Q: What does MACE-MPA-0 (machine-learned potential) give for CdGe$_3$S$_4$ (space group #160) (remark: doubtful: the cell and its end members may not have kept one structure)?
A: The energy of mixing from GeS and CdS in the R3m structure is -9.394 meV/atom.

Q: What does GGA-PBEsol give for CdGeS$_2$ (space group #6)?
A: The energy of mixing from GeS and CdS in the R3m structure is -6.392 meV/atom.